DFT (LDA) gives MgAg3Ga3 (space group R-3) a density of states within about 0.4 eV of the Fermi level of 0.238 states/eV per atom.

DD-r2SCANH predicts that a Sr substitutional on Ca (4-fold site) in orthorhombic calcium palladium nitride (Ca4PdN2) (space group #63) (1-in-16 replacement) has a calculated widest gap near the Fermi level of 1.056 eV and a calculated gap between filled and empty levels of 1.056 eV.

PET-OMat-S+D3(BJ) (machine-learned potential) predicts that ZrSn2S5Se (space group Cm) has a shear modulus (Hill average) of 18.62 GPa, a Young's modulus (Hill average) of 46.88 GPa and a Poisson's ratio (Hill average) of 0.259.

HSE06+D3(BJ) predicts that an As substitutional on S (site 6 of 7) in monoclinic TiMo3S7Se (space group #6) (1-in-28 replacement) (remark: doubtful: it includes the strain energy of another functional's geometry) has a substitution energy of 2.34 eV.

HISS gives the (11-20) facet of rhombohedral barium strontium telluride (BaSrTe2) (space group #160) (7.0 Å slab) a calculated smallest direct gap of 2.643 eV.

DFT-r2SCAN gives a Cu substitutional on Cd in tetragonal Ag2CdSiSe4 (space group #121) (1-in-4 replacement) a lattice constant a of 5.768 Å, a lattice constant c of 12.09 Å, a mean distance from the doped site to its 4 nearest neighbours of 2.472 Å and a change in volume per atom of -2.288 %.

DFT-PBEsol predicts that monoclinic cobalt tin germanide (Co2SnGe) (space group #14) has an energy of formation of -0.19 eV/atom.

r2SCAN+SOC predicts that Mg2C3 (space group C2/m) has a calculated widest gap near the Fermi level of 1.866 eV and a calculated gap between filled and empty levels of 1.866 eV.

DFT-HSE06 gives the (100) facet of monoclinic AuAsTe (space group #12) (5.9 Å slab) a calculated band gap of 0.00 eV.

DD-PBE0 gives a neutral Ir-on-Ta antisite defect in monoclinic tantalum iridium oxide (TaIrO4) (space group #12) (48-atom supercell) a calculated gap between filled and empty levels of 0.643 eV, a net spin moment of the cell of 2 μB and a largest spin moment on one atom of 0.439 μB.

DFT-PBEsol gives monoclinic Mo-Ir-Cu-Al compound MoIr4Cu3Al4 (space group #5) a density of states within about 0.4 eV of the Fermi level of 0.493 states/eV per atom, a shear modulus (Hill average) of 82.06 GPa, a Young's modulus (Hill average) of 218.0 GPa, a Poisson's ratio (Hill average) of 0.329, a longitudinal speed of sound in a polycrystal of 5.212 km/s and a transverse speed of sound in a polycrystal of 2.634 km/s.

PET-OMAD-S+D3(BJ) (machine-learned potential) predicts that monoclinic AlGa3Te2SSe (space group #8) has a shear modulus (Hill average) of 19.62 GPa, a Young's modulus (Hill average) of 49.36 GPa, a highest zone-centre vibration of the computed cell of 399.0 cm⁻¹, an energy of mixing from AlGa3Te3Se and AlGa3S3Se in the P3m1 structure of 20.55 meV/atom and a Poisson's ratio (Hill average) of 0.258.

DFT (LDA) gives an Al substitutional on Cd in orthorhombic Ca2CdAsSb (space group #36) (1-in-6 replacement) (remark: doubtful: it includes the strain energy of another functional's geometry) a substitution energy of 0.33 eV.

DFT-PBEsol gives the (10-10) facet of rhombohedral palladium ruthenium fluoride (PdRuF6) (space group #148) (7.2 Å slab) a surface energy of 0.94 J/m2.

PET-MAD-S 1.6 (machine-learned potential) gives a Ge substitutional on Pb (next to 3 S and 3 Te) in triclinic Pb7S2Te5 (space group #2) (1-in-14 replacement) a substitution energy of 1.18 eV.

rev-vdW-DF2 predicts that monoclinic Nb4SeS11 (space group #6) has a reflectance at 589 nm of 45.17 %, a refractive index at 589 nm of 4.277, an extinction coefficient at 589 nm of 1.831, a refractive index at 193 nm of 1.421 and an extinction coefficient at 193 nm of 2.199.

DFT-HSE06 gives the (110) facet of triclinic potassium manganese mercury chloride (K2MnHgCl6) (space group #2) (3.6 Å slab) (remark: not the ground state; doubtful: the cells may differ in a second way, such as a distortion that only some of them made, so their differences needn't come from the stated change) a calculated band gap of 3.09 eV.

DFT-HSE06 gives a Sb substitutional on Te in orthorhombic YAsTe (space group #62) (1-in-8 replacement) a calculated gap between filled and empty levels of 0.000 eV.

PET-OMat-S (machine-learned potential) predicts that an In substitutional on Ti in trigonal titanium platinum sulfide (TiPtS4) (space group #164) (1-in-4 replacement) (remark: doubtful: it includes the strain energy of another functional's geometry) has a substitution energy of 3.40 eV.

DFT-r2SCAN gives a Se substitutional on Sb in rhombohedral potassium silver antimonide (K3Ag3Sb2) (space group #166) (1-in-8 replacement) a lattice constant a of 6.132 Å, a lattice constant c of 22.63 Å, a mean distance from the doped site to its 3 nearest neighbours of 2.637 Å and a change in volume per atom of -1.221 %.

DFT-r2SCAN gives the (100) facet of tetragonal Ta-Ir-Zn compound TaIrZn2 (space group #119) (8.3 Å slab) a surface energy of 2.09 J/m2.

DFT-PBEsol gives the (100) facet of monoclinic barium copper oxide (Ba2Cu2O3) (space group #12) (19.4 Å slab) an electron affinity of 1.73 eV.

DFT-PBEsol gives a (010) surface slab of Y-Pt-Ga compound Y2PtGa2 (approximately 8 Å thick, indexed in the ordered unit cell, with Pb on the outermost Ga sites) a work function of 3.84 eV.

r2SCAN+SOC predicts that the (10-10) surface of ScZnIn (space group P-62m) (13.1 Å film) has a density of states within about 0.2 eV of the Fermi level of 0.634 states/eV per atom.